First-principles data

Task: estimate the r2SCAN result for interstitial B at the C core of the basal 90° Shockley partial in SiC (P63mc) (4H polytype, Burgers vector 1/3⟨1-100⟩, line along ⟨11-20⟩, glide plane (0001), core structure: glide set, with the single-period reconstruction, one defect per 12.3 Å of line) (remark: this method missed its lab check in Si; the clean core has a lower form, which was corrected for).
Answer: binding energy to the dislocation (positive = attractive) at a Fermi level 0.51 eV above the VBM 4.18 eV and binding energy to the dislocation (positive = attractive) at a Fermi level 2.07 eV above the VBM 6.83 eV